{"compound": "orthorhombic CaHfO3", "space_group": "Pnma, #62", "method": "DD-r²SCANH with spin-orbit coupling", "calculated E_gap [eV]": 7.2}
{"compound": "Mg4TiN4", "space_group": "Cmcm", "method": "an optimally tuned hybrid", "calculated E_gap [eV]": 3.4}
{"compound": "Ca6N3ClF2", "space_group": "P-3m1, #164", "method": "GW (G0W0@r²SCAN)", "calculated E_gap [eV]": 3.6}
{"compound": "Zr3GeO8", "space_group": "I-42m, #121", "method": "HSE06", "calculated E_gap [eV]": 5.7}
{"compound": "CdSc2O4", "space_group": "Pnma, #62", "method": "DD-RSH-CAM with spin-orbit coupling", "calculated E_gap [eV]": 5.0}
{"compound": "cubic KY3F10", "method": "evGW0", "calculated E_gap [eV]": 11.7}
{"compound": "CaCd(CO3)2", "space_group": "R-3, #148", "method": "G0W0 with spin-orbit coupling", "calculated E_gap [eV]": 6.7}
{"compound": "CaI2", "space_group": "P-3m1, #164", "method": "r²SCAN+rVV10", "calculated E_gap [eV]": 3.9, "observed": "band gap 6.0 eV"}
{"compound": "Ti5Nb", "space_group": "Cm, #8", "method": "r²SCAN", "calculated E_gap [eV]": 0.0}
{"compound": "melilite-type Ba2ZnGe2O7", "method": "r²SCAN", "calculated E_gap [eV]": 3.8}
{"compound": "Nb2CP", "space_group": "P63/mmc", "method": "r²SCAN", "calculated E_gap [eV]": 0.0}
{"compound": "YGa3", "space_group": "P63/mmc, #194", "method": "r²SCAN", "calculated E_gap [eV]": 0.0}